Simulation summary

crystal; symmetry; case; functional; remark; result; experiment
Ag3Cu3Al; R3m; -; HSEsol; -; density of states within about 0.4 eV of the Fermi level 0.223 states/eV per atom; -
CdSnPAs; I212121; -; MACE-MPA-0 (machine-learned potential); -; "shear modulus (Hill average) 16.53 GPa; Young's modulus (Hill average) 45.05 GPa; Poisson's ratio (Hill average) 0.363; longitudinal speed of sound in a polycrystal 3.900 km/s; transverse speed of sound in a polycrystal 1.808 km/s; elastic Debye temperature 200.4 K"; -
orthorhombic Zr₄PN₂; Cmcm; neutral interstitial helium, 28-atom cell; r2SCAN; -; density of states within about 0.4 eV of the Fermi level 0.415 states/eV per atom; -
tetragonal La₂Ni₃AuAs₄; P4̄m2; neutral nickel-on-gold antisite, 40-atom cell, from the pure elements; r2SCAN; -; defect formation energy -0.8 eV; -
orthorhombic La₂ZrO₅; Cmcm; neutral interstitial lithium, 32-atom cell, from the pure elements; HSE06; doubtful: it includes the strain energy of another functional's geometry; defect formation energy 0.6 eV; -
half-Heusler TiPtGe; -; lanthanum-on-titanium substitution, 1 in 8; B3PW91; doubtful; "net spin moment of the cell 0.249 μB; largest spin moment on one atom 0.026 μB"; -
zinc blende gallium nitride; -; tungsten-on-gallium substitution, 1 in 16; GAM; doubtful: the moment doesn't fit the electron count, so bands are partly filled on this k-mesh; "calculated widest gap near the Fermi level 1.539 eV; calculated gap between filled and empty levels 0.000 eV"; undoped GaN (zincblende, F-43m): band gap = 3.3 eV (0 K)
monoclinic KBiO₂; C2/c; lead-on-bismuth substitution, 1 in 8; vdW-DF-cx; doubtful: it includes the strain energy of another functional's geometry; substitution energy 1.0 eV; -
trigonal TaW₄Mo; P3̄m1; -; PBEsol; -; energy of formation -0.1 eV/atom; -
rhombohedral ordered GaSe₀.₅S₀.₅; R3̄m; chlorine-on-sulfur substitution, 1 in 8; LDA; doubtful: the moment doesn't fit the electron count, so bands are partly filled on this k-mesh; "net spin moment of the cell 0.630 μB; largest spin moment on one atom 0.125 μB"; -
orthorhombic FrHO; Cmc2₁; -; PBEsol+SOC; -; "calculated widest gap near the Fermi level 2.580 eV; calculated gap between filled and empty levels 2.580 eV"; -
triclinic Sn₂Ge₅; P1̄; antimony-on-germanium substitution (site 2 of 5), 1 in 20; HSE06; -; density of states within about 0.4 eV of the Fermi level 0.149 states/eV per atom; -
hexagonal VNi₃; P6₃/mmc; -; r²SCAN-L; doubtful: it includes the strain energy of another functional's geometry; energy of formation -0.2 eV/atom; -
HfPt4Se9Te; P3m1; -; GFN1-xTB (tight binding); doubtful: it relaxed to a cell whose proportions differ from the given one's by over 8%; density of states within about 0.4 eV of the Fermi level 0.585 states/eV per atom; -
triclinic Y₆RuI₁₀; P1̄; neutral yttrium interstitial, 34-atom cell, from the pure elements; PET-OMat-S (machine-learned potential); -; defect formation energy 0.6 eV; -
cubic TiV₂Ru(110); F4̄3m; 10.6 Å film; LDA; doubtful: it includes the strain energy of another functional's geometry; surface energy 2.9 J/m2; -